DFT results

SrMgF4 (strontium magnesium fluoride) (space group Cmc2_1, no. 36), (0 1 0)-oriented surface, slab thickness = 14.7 Å by PBE → conduction band minimum below the vacuum level 1.63 eV